* Cu3Pt2Sm (20-21) surface in P6/mmm: DFT-r2SCAN work function φ 3.95 eV
* kesterite-type ZnCu2SiTe4: the study of doping limits (r²SCAN, against HSE06's band edges) p-type doping limit relative to the valence band maximum -0.08 eV, n-type pinning energy below the CBM 0.83 eV, lower of the n-type and p-type doping limits -0.08 eV